## Ni2WSe4 [I-42m], at 600 K
r2SCAN+rVV10 results
size of cubic forces relative to harmonic forces in per cent for classical thermal motion: 26
percentage contribution of four-phonon processes to the scattering of heat-carrying phonons: 25
wave-like tunneling share of κL in percent: 7

## CaTiIrO6 [P-31c]
HSE06 results
optical permittivity ε_opt: 5.77
refr. index: 2.40
optical birefringence: 0.690
normal-incidence reflectance below the band gap: 0.170
high-frequency polarizability α∞: 16.7 Å³ per formula unit

## α-ruthenium tetraphosphide
r2SCAN with spin–orbit coupling results
remark: The undoped crystal's own electrons and holes change the coefficient by 10 μV/K or more up to 10¹⁹ per cm³ at 900 K, and the second set's often at heavier doping and lower temperature too. Those values hang on the gap, and on giving electrons and holes the same relaxation time. r2SCAN usually makes a gap too narrow. HSE06 gives these bands a gap of 1.49 eV
Seebeck coefficient S of the undoped material at 600 K: 105 uV/K
Seebeck coefficient S of the undoped material at 900 K: 71 uV/K

## La3MgAlS7 [P63, No. 173], at 600 K
r2SCAN results
a-axis lattice thermal conductivity of a single 100 nm grain: 0.81 W/(m·K)
lattice thermal conductivity along the b axis within a single 100 nm grain: 0.81 W/(m·K)
lattice thermal conductivity along the c axis within a single 100 nm grain: 1.3 W/(m·K)

## Pr3WO6Cl3 [P63/m]
r2SCAN results
root mean square atomic displacement (Pr, ∥ c, 298 K): 0.071 Å
Pr RMS displacement ⊥ c at 298 K: 0.072 Å
root mean square atomic displacement (W, ∥ c, 298 K): 0.057 Å
W RMS displacement ⊥ c at 298 K: 0.057 Å
root mean square atomic displacement (O, ∥ c, 298 K): 0.076 Å
O RMS displacement ⊥ c at 298 K: 0.079 Å

## TlAlMo2O8 [P-3m1]
r2SCAN results
remark: has imaginary modes
optical permittivity ε_opt: 3.26
ionic contribution to the dielectric constant: 6.07
refr. index: 1.80
optical birefringence: 0.057
normal-incidence reflectance below the band gap: 0.082
high-frequency polarizability α∞: 20.2 Å³ per formula unit

## Ca3P4 [Fdd2, No. 43]
r2SCAN results
remark: signs depend on the cell's orientation
ionic contribution to the Pockels coefficient r51: -1.24 pm/V
ionic contribution to the Pockels coefficient r33: -1.74 pm/V
ionic contribution to the Pockels coefficient r13: -0.79 pm/V
ionic contribution to the Pockels coefficient r23: -0.24 pm/V
ionic contribution to the Pockels coefficient r42: -1.24 pm/V

## RbEu2Br5 [I4/mcm, No. 140], at 300 K
r2SCAN+rVV10 results
κL along a: 0.84 W/(m·K)
lattice thermal conductivity along the b axis: 0.84 W/(m·K)
c-axis lattice thermal conductivity: 0.35 W/(m·K)

## Fe2P-type barium chloride
r2SCAN+rVV10 results
mean vibrational wavenumber of the Ba sublattice: 86 cm^-1
mean vibrational wavenumber of the Cl sublattice: 146 cm^-1

## C6H6NO6PZn [P21/m]
r2SCAN+rVV10 results
remark: has imaginary modes; without LO-TO splitting
maximum zone-center phonon frequency (no LO-TO splitting): 3571 cm^-1

## Ag2VO2(AsO4) [P-1, No. 2]
HSE06 results
optical permittivity ε_opt: 4.17
refr. index: 2.04
optical birefringence: 0.151
normal-incidence reflectance below the band gap: 0.118
high-frequency polarizability α∞: 16.0 Å³ per formula unit

## buetschliite-type K2Mn(SeO3)2, at 300 K
r2SCAN+U results
wavenumber below which vibrational modes carry 50% of the heat current: 70 cm^-1
wavenumber below which vibrational modes carry 90% of the heat current: 221 cm^-1

## Ti3P-type Nb3Si [P42/n, No. 86], silicon 2p core state, reference: silicon, in space group 227
r2SCAN results
BE relative to EF: 98.10 eV
chemical shift of the core level: -0.69 eV
ΔBE (initial-state contribution): -0.50 eV
final-state part of the XPS binding energy shift: -0.19 eV

## Cs2Li2ThTe4 [C2/m], at 300 K
r2SCAN+rVV10 results
median heat-carrier MFP: 17 nm
median vg (heat carriers): 1.4 km/s
median lifetime of heat-carrying phonons: 12 ps

## In2(CN2)3 [R-3c, No. 167]
r2SCAN results
root mean square atomic displacement (In, ∥ c, 298 K): 0.072 Å
In RMS displacement ⊥ c at 298 K: 0.091 Å
root mean square atomic displacement (C, ∥ c, 298 K): 0.079 Å
C RMS displacement ⊥ c at 298 K: 0.101 Å
root mean square atomic displacement (N, ∥ c, 298 K): 0.084 Å
N RMS displacement ⊥ c at 298 K: 0.120 Å

## AgBiP2Se6 [R-3, No. 148]
r2SCAN+rVV10 results
phonon free energy Fph(50 K): 29 meV atom⁻¹
phonon free energy Fph(100 K): 22 meV atom⁻¹
phonon free energy Fph(200 K): -4 meV atom⁻¹
phonon free energy Fph(298 K): -41 meV atom⁻¹
phonon free energy Fph(600 K): -195 meV atom⁻¹
phonon free energy Fph(1000 K): -459 meV atom⁻¹

## ZnIn2GeN4 [I-42m, No. 121], at 600 K
r2SCAN results
κL along a: 17 W/(m·K)
lattice thermal conductivity along the b axis: 17 W/(m·K)
c-axis lattice thermal conductivity: 17 W/(m·K)

## SrPdIrO6 [P-31c]
r2SCAN and HSE06 results
max. polar LO freq.: 678 cm^-1

## CaMgTe2 [R-3m], at 300 K
r2SCAN+rVV10 results
wavenumber below which vibrational modes carry 50% of the heat current: 52 cm^-1
wavenumber below which vibrational modes carry 90% of the heat current: 102 cm^-1

## Ag2MgSiTe4 [I-42m, No. 121]
HSE06 with spin–orbit coupling results
intrinsic σ/τ at 600 K: 1.7e-05 ×10¹⁸ per Ω m s
intrinsic σ/τ at 900 K: 0.0020 ×10¹⁸ per Ω m s

## SrMnSbF [P4/nmm, No. 129]
r2SCAN results
maximum phonon frequency: 341 cm^-1
highest zone-center longitudinal optical phonon frequency: 336 cm^-1
mean vibrational frequency: 156 cm^-1
ΘD from the first moment of the phonon DOS: 298 K
largest gap in the vibrational density of states (VDOS): 0 cm^-1
zero-point energy correction: 28.9 meV atom⁻¹

## HfSeS [P3m1, No. 156]
r2SCAN+rVV10 results
enthalpy of formation: -1.67 eV/atom

## Cs2CuCl4 [Pnma]
r2SCAN+rVV10 results
phonon free energy Fph(50 K): 20 meV atom⁻¹
phonon free energy Fph(100 K): 12 meV atom⁻¹
phonon free energy Fph(200 K): -19 meV atom⁻¹
phonon free energy Fph(298 K): -61 meV atom⁻¹
phonon free energy Fph(600 K): -234 meV atom⁻¹
phonon free energy Fph(1000 K): -523 meV atom⁻¹

## NbFeAs [Pnma, No. 62]
r2SCAN results
phonon free energy Fph(50 K): 34 meV atom⁻¹
phonon free energy Fph(100 K): 31 meV atom⁻¹
phonon free energy Fph(200 K): 14 meV atom⁻¹
phonon free energy Fph(298 K): -13 meV atom⁻¹
phonon free energy Fph(600 K): -139 meV atom⁻¹
phonon free energy Fph(1000 K): -366 meV atom⁻¹

## Ba2MgZrS5 [Cmc21, No. 36]
r2SCAN and r2SCAN+rVV10 results
maximum Pockels coefficient r_max: 2.38 pm/V
largest product of the cubed refractive index and the Pockels coefficient: 31.3 pm/V
max. EO figure of merit n³r/εr (εr parallel to the field): 1.45 pm/V

## Ti(IO3)4 [P-1], electrons
HSE06 with spin–orbit coupling results
thermopower S with 1e+18 carriers/cm³ at 600 K: -594 uV/K
thermopower S with 1e+19 carriers/cm³ at 600 K: -397 uV/K
thermopower S with 1e+20 carriers/cm³ at 600 K: -215 uV/K
thermopower S with 1e+21 carriers/cm³ at 600 K: -93 uV/K

## TlVO2(SO4)·3H2O [P21, No. 4], electrons as charge carriers
HSE06 with spin–orbit coupling results
(S²σ/τ)_max at room temperature: 12 ×10¹⁰ W/(m K² s)
(S²σ/τ)_max at T = 600 K: 16 ×10¹⁰ W/(m K² s)
(S²σ/τ)_max at T = 900 K: 15 ×10¹⁰ W/(m K² s)

## BaAg2MgF6 [P21/c]
r2SCAN results
remark: has imaginary modes
wavenumber of the most imaginary phonon mode: -50 cm^-1
maximum phonon frequency: 525 cm^-1
highest zone-center longitudinal optical phonon frequency: 525 cm^-1

## Nb2O3 (niobium(III) oxide) [C2/c, No. 15]
r2SCAN with spin–orbit coupling results
remark: The undoped crystal's own electrons and holes change the coefficient by 10 μV/K or more up to 10²¹ per cm³ at 300 K, up to 10²¹ at 600 K and up to 10²¹ at 900 K, and the second set's often at heavier doping and lower temperature too. Those values, of which some even have their sign reversed, hang on the overlap, and on giving electrons and holes the same relaxation time. r2SCAN can close a real gap. HSE06 gives these bands no gap
intrinsic charge-carrier density (ni, 300 K): 1.1e+21 cm⁻³
intrinsic charge-carrier density (ni, 600 K): 1.2e+21 cm⁻³
intrinsic charge-carrier density (ni, 900 K): 1.4e+21 cm⁻³

## KInTe2 [I4/mcm], holes
r2SCAN with spin–orbit coupling results
remark: The undoped crystal's own electrons and holes change the coefficient by 10 μV/K or more up to 10¹⁸ per cm³ at 900 K, and the second set's often at heavier doping and lower temperature too. Those values hang on the gap, and on giving electrons and holes the same relaxation time. r2SCAN usually makes a gap too narrow. HSE06 gives these bands a gap of 1.58 eV
thermopower S with 1e+18 carriers/cm³ at 900 K: 698 uV/K
thermopower S with 1e+19 carriers/cm³ at 900 K: 514 uV/K
thermopower S with 1e+20 carriers/cm³ at 900 K: 318 uV/K
thermopower S with 1e+21 carriers/cm³ at 900 K: 131 uV/K

## PtIn6Ga2O8 [Fm-3m, No. 225], at 300 K
r2SCAN results
wavenumber below which vibrational modes carry 50% of the heat current: 52 cm^-1
wavenumber below which vibrational modes carry 90% of the heat current: 101 cm^-1

## Bi2Cu5B4O14 [P-1, No. 2]
r2SCAN and HSE06 results
max. polar LO freq.: 1421 cm^-1